## grain boundary diffusion of Cu along the Σ5 (310)[001] symmetric tilt grain boundary in fcc Au
DFT (PBEsol) results
remark: the same calculation in r2SCAN missed its lab check; may depend on the cell's width
Cu_Au–V_Au pair migration barrier along [1-30]: 0.69 eV